Computed values

At the TPSS level, MgSn<sub>5</sub>O<sub>6</sub> in No. 6 (at a pressure of 2.5 GPa) shows a calculated band gap of 0.69 eV.

At the GW (G₀W₀@PBE) level, ordered Cs<sub>0.5</sub>K<sub>0.5</sub>Cl in No. 166 (biaxially strained by +1% in the (0001) plane) shows a calculated smallest direct gap of 7.638 eV.

According to GGA-PBE, Cs<sub>2</sub>BaPbBr<sub>6</sub> in No. 123 has a density of 3.831 g/cm³, a mean distance to the nearest neighbour of 3.284 Å, a lattice constant a of 6.185 Å, a lattice constant c of 12.35 Å and a mean distance from the Br site to its 2 nearest neighbours of 3.091 Å.

At the GGA-PBE level, Pt<sub>3</sub>Pd<sub>3</sub>GeSi<sub>2</sub> in No. 189 shows an energy of formation of -0.62 eV per atom.

At the PET-OMat-S (machine-learned potential) level, TaSiC<sub>2</sub> in No. 156 (biaxially strained by +2.4% in the (0001) plane) shows an energy relative to the unstrained cell of 14.75 meV/atom and a mean in-plane stress, positive in tension of 7.814 GPa.

At the GGA-PBEsol level, AgCu<sub>3</sub>InBi in No. 187 shows a density of states within about 0.2 eV of the Fermi level of 0.335 states/eV per atom.

At the GGA-PBEsol level, LaSb2FeO6 in R3 (at 7.5 GPa) shows a largest spin moment on one atom of 3.872 μB.

At the HSE level, sulfur in No. 154 shows a calculated smallest direct gap of 3.692 eV.

According to GFN1-xTB (tight binding), Mo<sub>3</sub>SnS<sub>4</sub>Se<sub>4</sub> in No. 25 (biaxially strained by -1.5% in the (010) plane) (remark: doubtful: it relaxed to a cell whose proportions differ from the given one's by over 8%) has a volume of 18.7 Å³ per atom.

According to GGA-PBE, HfZr<sub>2</sub>Ta<sub>3</sub>N<sub>6</sub> in No. 25 (biaxially strained by -0.5% in the (010) plane) has a density of states within about 0.4 eV of the Fermi level of 0.368 states/eV per atom, an energy relative to the unstrained cell of 1.202 meV/atom and a mean in-plane stress, positive in tension of -3.407 GPa.

According to SevenNet-l3i5 (machine-learned potential), AgZnAs in No. 216 has a volume of 20.3 Å³ per atom.

At the rigid-ion Morse (force field) level, Ba<sub>2</sub>TiSi<sub>2</sub>O<sub>8</sub> in No. 100 (biaxially strained by +4.5% in the (001) plane) shows an energy relative to the unstrained cell of 37.98 meV/atom and a mean in-plane stress, positive in tension of 8.634 GPa.